| crystal | symmetry | case | method | result |
|---|---|---|---|---|
| Mg2FePd9 | P4/mmm | neutral Mg-on-Pd antisite (site 3 of 4), 48-atom cell | DFT-PBEsol | density of states within about 0.4 eV of the Fermi level 0.809 states/eV per atom; spin polarisation near the Fermi level -12.37 %; largest spin moment on one atom 3.224 μB |
| AuHf₄S₈ | F-43m | - | WC | density of states within about 0.4 eV of the Fermi level 0.284 states/eV per atom |
| AsC₃Ti₄ | P6₃/mmc | B_C (site 1 of 2), doped with 16.7% boron | WC | density of states within about 0.4 eV of the Fermi level 0.374 states/eV per atom |
| B1 CHf | - | Pd_Hf, doped with 6.25% palladium | DFT-HSE06 | density of states within about 0.4 eV of the Fermi level 0.091 states/eV per atom |